Simulation summary

compound, space group, functional, phonon-limited resistivity at 300 K along the best direction in r2SCAN [μΩ cm], ratio of the highest to the lowest resistivity by direction in r2SCAN, phonon-limited resistivity at 77 K by Ziman's formula [μΩ cm], rise of the phonon-limited resistivity with temperature at 300 K in r2SCAN [% per K], Drude lifetime of the electrons at 300 K in r2SCAN [fs], plasma energy in r2SCAN [eV]
LaSn, "Cmcm, no. 63", r2SCAN, 31.80, 5.82, 12.37, 0.35, 9.6, 2.89